compound, symmetry, method, result
K4 Nb2 O1 S10, "Pca21, no. 29", r2SCAN+rVV10, mean K Bader volume 21.1 Å3; mean Nb Bader volume 11.6 Å3; mean O Bader volume 19.1 Å3; mean S Bader volume 28.8 Å3
Al2 Ca3, "C2/c, no. 15", r²SCAN, mean Ca Bader volume 17.3 Å3; mean Al Bader volume 46.8 Å3
D019 CeAl3, -, r²SCAN, mean Ce Bader volume 22.8 Å3; mean Al Bader volume 20.7 Å3
C20H15N3O, "P-1, no. 2", r2SCAN+rVV10, mean C Bader volume 10.7 Å3; mean H Bader volume 6.2 Å3; mean O Bader volume 17.6 Å3; mean N Bader volume 12.6 Å3
In2 Pd3 Zn2, "C2/m, no. 12", r²SCAN, mean Pd Bader volume 18.5 Å3; mean Zn Bader volume 13.4 Å3; mean In Bader volume 16.7 Å3
Al1 Cu1 Dy1, "P-62m, no. 189", r²SCAN, mean Dy Bader volume 17.3 Å3; mean Cu Bader volume 22.8 Å3; mean Al Bader volume 16.3 Å3
F6 Hg1 Na1 Rh1, "P-31c, no. 163", r²SCAN, mean Na Bader volume 7.7 Å3; mean Hg Bader volume 18.8 Å3; mean Rh Bader volume 12.0 Å3; mean F Bader volume 14.3 Å3
Cu6 Pd1 Rh1, "P4/mmm, no. 123", r²SCAN, mean Rh Bader volume 15.6 Å3; mean Pd Bader volume 15.5 Å3; mean Cu Bader volume 11.2 Å3
Ca1 Ga4 Ni2 Rh1, "R-3m, no. 166", r²SCAN, mean Ca Bader volume 15.1 Å3; mean Ni Bader volume 14.7 Å3; mean Rh Bader volume 16.1 Å3; mean Ga Bader volume 17.5 Å3
C4H16Cl6N2Sn, "Pnnm, no. 58", r2SCAN+rVV10, mean N Bader volume 10.3 Å3; mean H Bader volume 5.5 Å3; mean Sn Bader volume 12.3 Å3; mean C Bader volume 9.8 Å3; mean Cl Bader volume 32.2 Å3
Cs1 Nb1 Se4 Sr1, "P21/m, no. 11", r2SCAN+rVV10, mean Cs Bader volume 39.5 Å3; mean Sr Bader volume 20.1 Å3; mean Nb Bader volume 15.4 Å3; mean Se Bader volume 40.5 Å3
3R-AgNiO2, -, r2SCAN+U, mean Ag Bader volume 17.1 Å3; mean Ni Bader volume 7.7 Å3; mean O Bader volume 10.6 Å3
As3 La2 Ni4 Zn1, "P-4m2, no. 115", r²SCAN, mean La Bader volume 20.3 Å3; mean Ni Bader volume 13.7 Å3; mean Zn Bader volume 14.2 Å3; mean As Bader volume 19.6 Å3
O4 Rh2 Sr1, "I41, no. 80", r²SCAN, mean Sr Bader volume 15.8 Å3; mean Rh Bader volume 13.8 Å3; mean O Bader volume 12.1 Å3
Mo1 V2 W6, "P-3m1, no. 164", r²SCAN, mean V Bader volume 10.7 Å3; mean W Bader volume 17.0 Å3; mean Mo Bader volume 14.5 Å3
N1 Sc1 Zn1 Zr2, "P4/mmm, no. 123", r²SCAN, mean Sc Bader volume 11.6 Å3; mean Zr Bader volume 17.1 Å3; mean Zn Bader volume 27.2 Å3; mean N Bader volume 12.8 Å3
Bi1 S2 Zr1, "R-3m, no. 166", r²SCAN, mean Bi Bader volume 33.2 Å3; mean Zr Bader volume 12.8 Å3; mean S Bader volume 25.9 Å3
Ga2BiP, I-42d, r2SCAN+rVV10, mean Ga Bader volume 18.3 Å3; mean Bi Bader volume 36.6 Å3; mean P Bader volume 26.8 Å3
Mo2 Ni1 Pd6, "Fmmm, no. 69", r²SCAN, mean Mo Bader volume 13.3 Å3; mean Ni Bader volume 11.4 Å3; mean Pd Bader volume 15.4 Å3
Ag2 Cd1 Se1 Si1 Te3, "Cm, no. 8", r2SCAN+rVV10, mean Ag Bader volume 24.4 Å3; mean Cd Bader volume 24.3 Å3; mean Si Bader volume 14.7 Å3; mean Te Bader volume 38.6 Å3; mean Se Bader volume 31.9 Å3
Ni1 V1 Zn2, "P4/mmm, no. 123", r²SCAN, mean V Bader volume 12.4 Å3; mean Ni Bader volume 12.2 Å3; mean Zn Bader volume 13.3 Å3
Hf2 N2 O1, "P2/c, no. 13", r²SCAN, mean Hf Bader volume 10.6 Å3; mean O Bader volume 12.6 Å3; mean N Bader volume 14.3 Å3
TlCd2InBr6, C2/c, r2SCAN+rVV10, mean Tl Bader volume 31.8 Å3; mean Cd Bader volume 19.4 Å3; mean In Bader volume 28.5 Å3; mean Br Bader volume 36.5 Å3
Au1 Ga1 Se2, "C2, no. 5", r2SCAN+rVV10, mean Au Bader volume 26.0 Å3; mean Ga Bader volume 14.0 Å3; mean Se Bader volume 30.6 Å3
Rh1 Sc2 Zn1, "Pmma, no. 51", r²SCAN, mean Sc Bader volume 11.1 Å3; mean Rh Bader volume 25.1 Å3; mean Zn Bader volume 22.5 Å3
Br12 Cs4 Cu1 Sb2, "C2/m, no. 12", r2SCAN+U+rVV10, mean Cs Bader volume 37.9 Å3; mean Cu Bader volume 12.4 Å3; mean Sb Bader volume 19.3 Å3; mean Br Bader volume 36.6 Å3
Cu(CO)(HSO4), "P21/c, no. 14", r2SCAN+rVV10, mean Cu Bader volume 14.3 Å3; mean H Bader volume 1.4 Å3; mean C Bader volume 11.7 Å3; mean S Bader volume 3.5 Å3; mean O Bader volume 16.2 Å3
Ag1 Ba2 Zn2, "C2/m, no. 12", r²SCAN, mean Ba Bader volume 32.4 Å3; mean Ag Bader volume 31.6 Å3; mean Zn Bader volume 30.9 Å3
V8 W1, "I4/mmm, no. 139", r²SCAN, mean V Bader volume 12.9 Å3; mean W Bader volume 20.3 Å3
Ag1 Y2, "Pnma, no. 62", r²SCAN, mean Y Bader volume 20.3 Å3; mean Ag Bader volume 40.9 Å3
Au3 Ca6 Ge5, "Cm, no. 8", r²SCAN, mean Ca Bader volume 14.6 Å3; mean Au Bader volume 27.8 Å3; mean Ge Bader volume 31.3 Å3
In1 Mn2 Y6, "Immm, no. 71", r²SCAN, mean Y Bader volume 22.8 Å3; mean Mn Bader volume 32.8 Å3; mean In Bader volume 46.5 Å3